At the LDA level, Ca$_{Mg}$ in Mg1 Pt1 Rh2 [P4/mmm] (1/8 substitution) (remark: doubtful: it includes the strain energy of another functional's geometry) shows an energy of substitution of 0.6 eV. At the HSE level, As$_{Sb}$ (site 3 of 3) in Ag1 Ir3 La2 Sb4 [C222] (1/12 substitution) (remark: doubtful: it includes the strain energy of another functional's geometry) shows an energy of substitution of 0.0 eV. According to SCAN+rVV10, Si$_{Ga}$ (site 3 of 4) in As5 Ga4 In4 P3 [P3m1] (1/12 substitution) (remark: doubtful: it includes the strain energy of another functional's geometry) has an energy of substitution of 1.3 eV. According to rev-vdW-DF2, Se$_{Te}$ (site 4 of 4) in Ge1 Te4 Ti1 [Cmc2$_{1}$] (1/24 substitution) (remark: doubtful: it includes the strain energy of another functional's geometry) has an energy of substitution of -0.4 eV. According to r2SCAN+rVV10, As$_{Co}$ in Co2 Mn1 Sn1 [Fm$\bar{3}$m] (1/16 substitution) has an energy of substitution of 1.7 eV. According to r²SCAN, N$_{S}$ in Pd3 S2 Sn2 [I2$_{1}$3] (1/8 substitution) has an energy of substitution of 2.2 eV. According to SevenNet-0 (machine-learned potential), Cl$_{Br}$ (2-fold site) in Ag2 Br4 Pb1 [C2/m] (1/16 substitution) (remark: doubtful: it relaxed to a cell whose proportions differ from the given one's by over 8%) has an energy of substitution of -0.2 eV. According to PET-MAD-S 1.6 (machine-learned potential), Cu$_{Pt}$ in filled skutterudite BaPt$_{4}$Ge$_{12}$ (1/8 substitution) has an energy of substitution of 1.7 eV.